Interstitial Ir in β-Si3N4 [P63/m] (charge +2, spin 1/2, about Ci symmetry, nucleus: N with 3 Si at 1.78 to 1.80 Å and 1 Ir at 2.26 Å, 2.26 Å from the atom with the most spin, mean of 2 alike) was studied in HSE, where its isotropic ¹⁴N hyperfine coupling a equals 1.72 MHz, its axial ¹⁴N hyperfine coupling b (A∥ = a + 2b) equals 0.32 MHz, its quadrupole coupling eQVzz/h of ¹⁴N equals 0.81 MHz, its field-gradient asymmetry η equals 0.79 and its net spin on the atom (in its Voronoi cell) equals 0.001 electrons.
Within PBEsol on HSE06 geometries, N on O's site next to a vacancy of Y in cubic Y2O3 [Ia-3] (charge +1, spin 1/2, on the Y site with 6 O at a mean 2.28 Å, about C1 symmetry, nucleus: N with 2 O at 1.36 Å and 2 Y at 2.87 to 2.94 Å, part of the defect and with the most spin) is found to have an isotropic ¹⁴N hyperfine coupling a of 26.4 MHz, an axial ¹⁴N hyperfine coupling b (A∥ = a + 2b) of 34.0 MHz, a quadrupole coupling eQVzz/h of ¹⁴N of 4.82 MHz and a net spin on the atom (in its Voronoi cell) of 0.582 electrons.
A Ru_Ga center in wurtzite GaN (charge +2, spin 1/2, about Cs symmetry, nucleus: N with 1 Ru at 1.93 Å and 3 Ga at 2.02 to 2.03 Å, 1.93 Å from the atom with the most spin) was studied in r²SCAN on HSE06 geometries (remark: in a test radical the isotropic part was over 25% off the all-electron value), where its isotropic ¹⁴N hyperfine coupling a equals 3.66 MHz and its axial ¹⁴N hyperfine coupling b (A∥ = a + 2b) equals 4.14 MHz.
A nearest-neighbor Zn_Al–Zn_Al pair in wurtzite AlN (charge -1, spin 1/2, about Cs symmetry, nucleus: N with 3 Al at 1.85 to 1.88 Å and 1 Zn at 2.00 Å, 3.21 Å from the atom with the most spin, mean of 2 alike) was studied in HSE, where its isotropic ¹⁴N hyperfine coupling a equals 3.69 MHz, its axial ¹⁴N hyperfine coupling b (A∥ = a + 2b) equals 3.15 MHz, its quadrupole coupling eQVzz/h of ¹⁴N equals 0.92 MHz, its field-gradient asymmetry η equals 0.36, its net spin on the atom (in its Voronoi cell) equals 0.058 electrons and its net s spin on the atom (in its PAW sphere) equals 0.002 electrons.
Within r²SCAN on HSE06 geometries, a nearest-neighbor C_N–S_N pair in zinc-blende BN (charge +1, spin 1/2, about Cs symmetry, nucleus: N with 4 B at 1.53 to 1.59 Å, 2.57 Å from the atom with the most spin, mean of 2 alike) (remark: in a test radical the isotropic part was over 25% off the all-electron value) is found to have an isotropic ¹⁴N hyperfine coupling a of 3.76 MHz and an axial ¹⁴N hyperfine coupling b (A∥ = a + 2b) of 1.72 MHz.
Within PBEsol on HSE06 geometries, a Bi_Si center in sinoite (N2OSi2) (charge 0, spin 1/2, about C1 symmetry, nucleus: N with 2 Si at 1.68 Å and 1 Bi at 2.11 Å, 3.95 Å from the atom with the most spin) is found to have an isotropic ¹⁴N hyperfine coupling a of 35.9 MHz, an axial ¹⁴N hyperfine coupling b (A∥ = a + 2b) of 11.3 MHz, a quadrupole coupling eQVzz/h of ¹⁴N of -2.35 MHz and a net spin on the atom (in its Voronoi cell) of 0.215 electrons.